Computed values

Crystal; Space group; System; Method; Density of electronic states g(E) within roughly 0.4 eV on either side of the Fermi level [states/eV per atom]; Spin polarization near the Fermi level [%]; Total magnetic moment per cell [Bohr magnetons]; Maximum local spin moment [Bohr magnetons]
Ba3FeSn2O9; P-3m1; neutral Ba vacancy (site 1 of 2), 30-atom cell; r²SCAN; 0.278; -9.55; 6.69; 2.764